La2CoGa in No. 63; r2SCAN meta-GGA; ⟨V_Bader⟩(La): 24.8 Å3; ⟨V_Bader⟩(Co): 19.9 Å3; ⟨V_Bader⟩(Ga): 29.9 Å3
EuZn5 in No. 191; r2SCAN meta-GGA; density of electronic states at ε_F: 0.43 per eV per atom
Sc2AuGa in No. 123; r2SCAN meta-GGA; product of resistivity and electron mean free path along the least favourable axis: 13.2 ×10⁻¹⁶ Ω m²
Y6IrS5 in No. 12; r2SCAN meta-GGA; elastic constant C44: 59.7 GPa; elastic constant C55: 58.4 GPa; elastic constant C66: 47.9 GPa; elastic constant C15: -12.9 GPa; elastic constant C25: 13.0 GPa; elastic constant C35: 1.3 GPa
C4H6ClLiO6 in No. 2; r²SCAN+rVV10; compression modulus: 16 GPa
GdPt2 in Fd-3m; r2SCAN meta-GGA; average net Bader charge per Gd atom: 1.61 e; average net Bader charge per Pt atom: -0.81 e
Ca3PdSb3 in No. 12; r²SCAN+rVV10; density of electronic states at ε_F: 0.38 per eV per atom
Rb3K3Se4S2 in No. 189; r²SCAN+rVV10 shifted to the HSE06 gap; long-wavelength limit of the optical refractive index n_∞: 1.86; ε_inf: 3.44; RI at 589 nm: 1.93; zero-frequency electronic birefringence Δn(0): 0.307; birefringence value (Δn) at λ = 589 nm: 0.351; direct absorption edge (α = 1 μm⁻¹): 4.08 eV
(NH4)2Pt(C2O4)2·2H2O in P21/c; r²SCAN+rVV10; occupation n_2p per N atom: 4.2; band center ε_2p − E_VBM of occupied N states: -7.38 eV; occupation n_1s per H atom: 0.4; band center ε_1s − E_VBM of occupied H states: -7.61 eV; occupation n_5d per Pt atom: 8.4; band center ε_5d − E_VBM of occupied Pt states: -1.19 eV
Cs3As2F9 in No. 164; r2SCAN meta-GGA; average net Bader charge per Cs atom: 0.94 e; average net Bader charge per As atom: 2.05 e; average net Bader charge per F atom: -0.77 e
Sc2Mg3Pd4 in No. 164; r2SCAN meta-GGA; nearest-neighbour Mg–Pd distance: 2.72 Å; nearest-neighbour Sc–Pd distance: 2.76 Å
CaY2Te2Se2 in No. 10; r²SCAN+rVV10; nearest-neighbour Y–Se distance: 2.81 Å; nearest-neighbour Ca–Se distance: 2.88 Å; nearest-neighbour Y–Te distance: 3.08 Å